Computed values

Ca2Au2In3Ga [Cm] / r2SCAN meta-GGA / CIELAB lightness 80 / redness (a*) 1 / CIELAB b* -5 / C*_ab 5
Pb2CdTeO6 [C2/c] / r2SCAN meta-GGA / principal component of the electric field gradient at the lead site -11.0 ×10²¹ V/m² / EFG asymmetry (Pb) 0.31 / principal component of the electric field gradient at the cadmium site 4.04 ×10²¹ V/m² / EFG asymmetry (Cd) 0.68 / principal component of the electric field gradient at the tellurium site -3.85 ×10²¹ V/m² / EFG asymmetry (Te) 0.75
Zr4GeAs7 [Pm] / r2SCAN meta-GGA / formation enthalpy -0.9 eV/atom
Ir2HfAl [I4/mmm] / r2SCAN meta-GGA / formation enthalpy -1.1 eV/atom
NbON [C2/m] / r2SCAN meta-GGA / formation enthalpy -1.9 eV/atom
MgPt6Sb [P4/mmm] / r2SCAN meta-GGA / Fermi-level DOS including spin-orbit effects 0.45 per eV per atom
ordered Na1.5Li0.5MnO3 [C2/m] / r²SCAN+U / hole eff. mass (3° from a) 3.2 m_e / m_h* along b 3.5 m_e / m_h at 3° to the (001) plane normal 20 m_e
CsLuNb6Cl18 [P-31c] / r2SCAN meta-GGA / E(VB) − E(VB−1) 0.05 eV